r2SCAN meta-GGA predicts that MgAl3Ge3 (R-3, rhombohedral) has a CIELAB lightness L* of 71, an a* of -3, a b* value of -9 and a CIE 1976 a,b chroma of 10. r2SCAN meta-GGA predicts that Ti2VPt (Ama2, orthorhombic) has a ⟨q_Bader⟩(Ti) of 1.07 e, a ⟨q_Bader⟩(V) of 0.46 e and a ⟨q_Bader⟩(Pt) of -2.60 e. r2SCAN meta-GGA gives FeCo4 (I4/mmm, tetragonal) (remark: metallic, and in good metals electrons carry most of the heat) a Pugh's ratio B/G of 1.89, a speed of longitudinal sound waves of 6.28 km/s, a shear wave velocity of 3.50 km/s, an average sound speed v_avg of 3.90 km/s, a θD of 519 K and a κL,min of 1.5 W/m·K. r2SCAN meta-GGA gives CaAgZnGe2 (I-4m2, tetragonal) a stiffness coefficient c11 of 126 GPa, a stiffness coefficient c12 of 34.8 GPa, a stiffness coefficient c13 of 44.4 GPa, a stiffness coefficient c33 of 138 GPa, a stiffness coefficient c44 of 35.8 GPa and a stiffness coefficient c66 of 21.0 GPa.